Task: estimate the PBEsol on HSE06 geometries result for N on P's site next to O on P's site in zinc-blende InP (space group F-43m) (charge 0, spin 1/2, about Cs symmetry, nucleus: P with 4 In at 2.55 to 2.60 Å, 4.44 Å from the atom with the most spin, mean of 2 alike) (remark: the isotropic part lacks core polarization; in a test radical the isotropic part was over 25% off the all-electron value).
Answer: isotropic hfcc a(³¹P) 50.4 MHz and dipolar ³¹P hyperfine coupling T (A∥ = A_iso + 2T) 4.35 MHz

Q: What does DD-PBE0 on r²SCAN geometries give for Ti_i in Si-rich a-SiN:H with 13 at.% H (+1 charge state, average over supercells) (remark: not checked against measurements; the glass is a bond-switching model)?
A: The barrier to diffuse 10 Å from its lowest-energy site is 3.05 eV.

Q: What does optB86b-vdW on r²SCAN geometries give for Sb incorporated on the Al sublattice in Al3Sc (space group No. 221) (remark: not checked against measurements)?
A: The defect formation energy of dissolved Sb, chemical potentials fixed by bulk Sb and bulk Al is 0.86 eV.

Task: estimate the HISS result for N on O's site in cubic Y2O3 (space group Ia-3) (net spin 0 μB at charge +1 and 1 μB at charge 0) (remark: one charge is never the lowest (negative U); the spin is unsure).
Answer: offset ΔQ of the potential energy curve minima for charge states +1 and 0 5.64 amu^½ Å and peak atomic displacement for the +1/0 charge-state pair 0.83 Å